vdW-DF-cx gives a Ga_{Ge} center in scandium iridium germanide (Sc₄Ir₇Ge₆) in #229 (1 in every 12 substituted) (remark: doubtful: it includes the strain energy of another functional's geometry) an energy of substitution of 0.22 eV.
GGA-PBEsol predicts that a Mn_{Fe} center in intermetallic Fe₂Pd₅ in #2 (1 in every 8 substituted) has an energy of substitution of -0.20 eV.
GGA-PBEsol predicts that a K_{Na} center in sodium hafnium nitride (NaHf₂N₃) in #164 (1 in every 4 substituted) has an energy of substitution of 0.66 eV.
GGA-PBEsol gives a Pb_{P} center (site 2 of 2) in alpha-CdP₂ (1 in every 16 substituted) an energy of substitution of 1.75 eV.
DFT-LDA predicts that a P_{S} center (5-fold site) in indium sulfide (In₃S₄) in #2 (1 in every 20 substituted) (remark: doubtful: it includes the strain energy of another functional's geometry) has an energy of substitution of 1.03 eV.
WC gives an Ag_{Zn} center in intermetallic Ru₂ZnAl₃ in #123 (1 in every 4 substituted) (remark: doubtful: it includes the strain energy of another functional's geometry) an energy of substitution of 0.22 eV.
r²SCAN predicts that an As_{O} center (next to 2 Ti) in orthorhombic perovskite BaTiO₃ (1 in every 24 substituted) has an energy of substitution of 8.39 eV.
GGA-PBEsol predicts that an I_{Se} center (site 3 of 3) in La₆GeSe₅ in #12 (1 in every 15 substituted) has an energy of substitution of 1.61 eV.
GGA-PBEsol predicts that an In_{Zn} center in lanthanum zinc silicide (LaZnSi) in #194 (1 in every 12 substituted) has an energy of substitution of 0.22 eV.
SOGGA11 predicts that a Sb_{Ti} center (site 3 of 3) in lead titanium oxide (PbTi₃O₇) in #11 (1 in every 12 substituted) (remark: doubtful: it includes the strain energy of another functional's geometry) has an energy of substitution of 5.99 eV.
rVV10 predicts that a Ga_{Pt} center in zirconium platinum sulfide (Zr₂PtS₆) in #164 (1 in every 4 substituted) has an energy of substitution of 0.25 eV.
BLYP gives a Ba_{Rb} center in rubidium potassium calcium antimonide (RbKCa₂Sb₂) in #99 (1 in every 4 substituted) (remark: doubtful: it includes the strain energy of another functional's geometry) an energy of substitution of 0.31 eV.